InAl₃N₄ (P3m1) was studied in PBE0, where its calculated band gap equals 3.31 eV. Within PBE, rock-salt CaSe is found to have a cell volume per atom of 26.4 Å^3/atom. CaSnF6 (Fm-3m) was studied in PBEsol, where its enthalpy of formation equals -3.08 eV/atom. cubic perovskite CsCaBr₃ was studied in r2SCAN, where its enthalpy of formation equals -2.37 eV/atom. NbMo3 (Cmmm) was studied in PBEsol, where its bulk elastic modulus equals 256 GPa. Within PBEsol, AgHF2 (R-3m) (remark: doubtful) is found to have a directionally averaged hole effective mass (harmonic mean) of 5.124 mₑ, an isotropic aggregate V_S of 0.821 km/s and a Debye temperature from elastic constants of 116.3 K. NbP (Cmcm) was studied in r2SCAN, where its density of states within about 0.2 eV of the Fermi energy equals 0.483 states/eV per atom, its average Fermi velocity equals 4.809 10⁵ m/s, its unscreened plasma energy averaged over polarisation directions equals 4.831 eV and its (ρλ)_avg over directions equals 12.01 10⁻¹⁶ Ω m². Within PET-OMat-S (machine-learned potential), TiTaCu₂ (P4/mmm) is found to have a G_H of 39.90 GPa, a Young's modulus (Voigt–Reuss–Hill average) of 110.3 GPa, a C11 of 181.2 GPa, a C12 of 144.5 GPa, a C13 of 147.5 GPa and a C33 of 168.4 GPa. Within PBEsol, TiOS (P213) is found to have a cell volume per atom of 12.9 Å^3/atom. Within PBE, Ge2Si (Fm-3m) is found to have an enthalpy of formation of 0.39 eV/atom. Within PET-OMAD-S (machine-learned potential), MgScB₄ (Pmmm) is found to have a cell volume per atom of 9.6 Å^3/atom. Al₄N₃As (R3m) was studied in SCAN (remark: doubtful: it includes the strain energy of another functional's geometry), where its enthalpy of formation equals -1.11 eV/atom.